At the PBEsol level, SnNa4Se4(101) surface [P-421c, No. 114] (d_slab = 10.8 Å) shows an electron affinity χ of 2.97 eV.